Computed values

## hydroxylated m-HfO2(-111) with terminal and bridging OH coverages of 2.3 and 2.3 nm⁻², surface O atom (bonded to 2 Hf, and to Si of the adsorbate; 0.6 Å below the adsorbate-free surface's top heavy atom) beside intact adsorbed (3-aminopropyl)triethoxysilane, coverage 0.76 per nm²
PBEsol ΔSCF on r2SCAN+rVV10 geometries results
remark: its lab check passed, but had no case like this; partly dissociated, with a bond stretched by over 18%; a bond of the surface opens
core-level O 1s binding energy (from the vacuum level of the adsorbate-free surface, calibrated to one measured line): 535.67 eV
core-level O 1s binding-energy shift (relative to the substrate's own line): 0.33 eV

## (101)-oriented α-cristobalite SiO2 with a single-silanol surface concentration of 4.9 × 10¹⁴ cm⁻², O atom (in C8H14HfNO; bonded to C and Hf; accepting an H bond from O) of the adsorbed product of the step O-Hf(C5H5)(NMe2)2* + MeOH → O-Hf(C5H5)(NMe2)(OMe)* + HNMe2 (earlier: HfCp(NMe2)3 binds at O-H and loses NMe2 as HNMe2), coverage 0.61 per nm²
PBEsol ΔSCF on r2SCAN+rVV10 geometries results
remark: its lab check passed, but had no case like this; the product may have lower forms
core-level O 1s binding energy (from the vacuum level of the adsorbate-free surface, calibrated to one measured line): 537.41 eV
core-level O 1s binding-energy shift (relative to the substrate's own line): -0.53 eV